Computed values

| formula | symmetry | system | method | remark | result |
|---|---|---|---|---|---|
| the gas-phase dissociation ZnMe2(PMe3) → ZnMe2 + PMe3 | - | - | B2GP-PLYP-D3(BJ)//ωB97X-D3(BJ) | not checked against measurements | bond cleavage energy at 0 K 0.30 eV |
| Pb-doped Ge (Fd-3m, 6.8×10²⁰ cm⁻³, 1.56 at.% substitutional Pb) | - | periodic arrangement of neutral dopant atoms, undoped bulk r2SCAN cell dimensions, without spin-orbit coupling, E_CBM evaluated at L | r2SCAN | not checked against measurements | number of free charge carriers in the host bands per impurity atom 0.00 |
| V_O with 2 added F near the a-Al2O3/a-InGaZnO4 interface | - | 6.4 Å from interface 1 on the amorphous InGaZnO4 side | HISS | one site in one model; not checked against measurements | E_b relative to 2 free F atoms (positive if bound), at fixed charge q = 0 9.19 eV; binding energy of 2 F relative to free atoms (positive = bound), with the Fermi level at the conduction band minimum of amorphous InGaZnO4 9.19 eV |
| gas-phase reaction NiCl2 + H2 → NiHCl + HCl | - | - | ωB97M-V | not checked against measurements; the saddle lies below the separated products; oxidative addition wasn't searched | single-step enthalpy barrier at 298 K from separated reactants 112.0 kJ mol⁻¹; single-step Gibbs energy of the transition state relative to separated reactants at 298 K and 1 bar 138 kJ mol⁻¹; single-step Gibbs energy of the transition state relative to separated reactants at 500 K and 1 bar 156 kJ mol⁻¹; single-step Gibbs energy of the transition state relative to separated reactants at 700 K and 1 bar 175 kJ mol⁻¹; activation entropy at 298 K and 1 bar for a single step, relative to separated reactants -86 J/(mol K) |
| isolated neutral P–Cs diatomic system | - | lowest-energy state found, μ > 0 for Cs(δ+) polarity | scalar-relativistic r²SCAN | - | dipole moment at R = 2 Å 5.86 D; dipole moment at R = 2.2 Å 6.58 D; dipole moment at R = 2.4 Å 6.46 D; dipole moment at R = 2.6 Å 7.62 D |
| an isolated pair of neutral Br and Mo atoms | - | lowest electronic state found | scalar-relativistic r²SCAN | - | energy of the next electron configuration found above the lowest at 0.3 Å separation 0.06 eV; energy of the next electron configuration found above the lowest at 0.45 Å separation 0.49 eV; energy of the next electron configuration found above the lowest at 0.6 Å separation 0.13 eV; energy of the next electron configuration found above the lowest at 0.7 Å separation 0.18 eV; energy of the next electron configuration found above the lowest at 0.8 Å separation 0.32 eV; energy of the next electron configuration found above the lowest at 0.9 Å separation 0.58 eV |
| GaN | P63mc | ordered alloy with In on 1 of 2 Ga sites, wurtzite structure, neutral GaInN2 cell of symmetry P3m1, In fills whole (0001) planes, in tension along [0001], other stresses relaxed | PBEsol | - | true stress at 1% tensile strain 2.61 GPa; true stress at 2.5% tensile strain 6.57 GPa; true stress at 5% tensile strain 13.0 GPa; true stress at 7.5% tensile strain 19.0 GPa; true stress at 10% tensile strain 24.1 GPa; true stress at 12.5% tensile strain 27.8 GPa |
| monoclinic (P21/c) HfO2 with Be on 3.12% of the cation sites and compensating vacancies on 1.56% of the O sites | - | clamped to the polar phase's (001) plane at -2% biaxial strain, in its own lowest orientation, one quasi-random Hf31BeO63 cell | r²SCAN+rVV10 | - | mean Z* of Be 2.03 e; mean Z* of Hf 5.12 e; mean Z* of O -2.55 e |
| non-crystalline In-Zn oxide of metal composition In:Zn = 1:5 | - | O atom (bonded to 1 In and 3 Zn; 2.55 Å from the defect) at an O vacancy (charge +2; the missing O was bonded to 4 Zn; nearest metals Zn at 2.0 Å, Zn at 2.4 Å, Zn at 2.4 Å, Zn at 2.5 Å and Zn at 3.2 Å) | HSE06 on r²SCAN geometries | such values missed their lab check; a learned potential made the glass; includes a lasting rearrangement of the glass | ¹⁷O quadrupole coupling constant (C_Q) -2.79 MHz |
| SiF2I2(ads) on hex. MoSi2(10-11) (Si-term.) | - | - | rev-vdW-DF2 | this method missed its lab check on binding energies | harmonic free energy of adsorption at 10 Pa and 200 °C 0.77 eV; harmonic free energy of adsorption at 10 Pa and 300 °C 1.03 eV; harmonic free energy of adsorption at 10 Pa and 400 °C 1.28 eV |
| 3-layer WSe2 with AbA CaC AcA stacking | - | stacking sequence read from the bottom up, capital letters denote anions | rev-vdW-DF2 | not checked against measurements | lattice constant a (taken from the isolated layer and kept fixed) 3.299 Å; areal binding energy per interlayer interface 22.71 meV Å⁻²; electrostatic potential difference (vacuum above minus vacuum below) 53.4 mV; P_2D (out of plane, positive upward) 0.473 pC/m |
| the reaction CCC* → C2* + C* on Si-terminated ZrSi2(021) (axes c < a < b) | - | - | rev-vdW-DF2 | not checked against measurements | reaction energy at infinite separation of the adsorbed species -0.04 eV |
| α-GeTe | No. 160 | Ru substituting for Ge | DD-RSH-CAM | - | minimum Ru–Te interatomic distance in charge state 0 2.67 Å; off-centre displacement of the Ru atom at charge 0 0.25 Å; minimum Ru–Ge interatomic distance in charge state -3 2.44 Å; off-centre displacement of the Ru atom at charge -3 3.04 Å |
| Ga2O3 in the amorphous state | - | O atom (neighbours Ga at 1.86 Å (which has 4 O), Ga at 1.93 Å (5 O), Ga at 2.02 Å (5 O); 2.68 Å from the defect) at an O vacancy holding one H (charge 0; as H on metal; the missing O was bonded to 3 Ga; nearest metals Ga at 1.4 Å, Ga at 1.8 Å, Ga at 2.6 Å, Ga at 3.4 Å and Ga at 3.5 Å) | r2SCAN | a learned potential made the glass; this form is never the stable one in HSE06 | l = 0 component of the spin population in the atom's PAW augmentation sphere 0.010 electrons; on-site p spin magnetisation within the PAW radius 0.118 electrons |
| RuAl | Pm-3m | free-standing 1.17 nm diameter [100] nanowire, 24 atoms per repeat, as Al12Ru12, 300 K, current along the wire | PBEsol on rescaled r²SCAN geometries | not checked against measurements; functionals differ widely on its moments | ballistic Landauer conductance at μ − E_F = -0.2 eV 16.2 G₀; ballistic Landauer conductance at μ − E_F = -0.1 eV 14.8 G₀; ballistic Landauer conductance at μ − E_F = +0.1 eV 14.0 G₀; ballistic Landauer conductance at μ − E_F = +0.2 eV 11.0 G₀ |
| a-InGaZnO (In:Ga:Zn = 4:1:1) | - | O atom (bonded to 2 In and 1 Ga at 1.85 to 2.14 Å), undefected host, quenched structure no. 2 | r²SCAN with semicore states | such values missed their lab check; a learned potential made the glass | ¹⁷O quadrupole coupling constant (C_Q) 4.86 MHz |